DFT results

At the PBEsol level, ZnHgCd4S6 (space group P3m1) shows a θD from elastic constants of 217.1 K.
According to HSE06, ordered LaYP0.5Sb0.5Bi (space group P2/m) has a formation energy of -1.4 eV per atom.
At the r²SCAN level, TaAuZn2 (space group Fm-3m) shows a volume per atom of 16 Å³/atom.
According to HSE06, Zn2CdSTe2 (space group C222) (remark: without LO-TO splitting) has a maximum zone-center phonon frequency (no LO-TO splitting) of 250 cm^-1.
At the PBEsol level, SnMg2S3O (space group Cm) shows a minimum optical phonon frequency ω_min at the Γ point (imaginary modes negative) of 73.36 cm^-1.
At the PBEsol level, AlGa2BP4 (space group Amm2) (remark: doubtful) shows a one-third of the trace of the high-frequency dielectric tensor of 10.54 and a direction-averaged n(0) of 3.247.
According to PBEsol, MgSe (magnesium selenide) (space group P4_2/mnm) (at 3 GPa) has a volume per atom of 25 Å³/atom.
According to LDA, Te2Se (space group P6_3mc) (+2% uniaxial strain along [1-100]) has a volume per atom of 29 Å³/atom.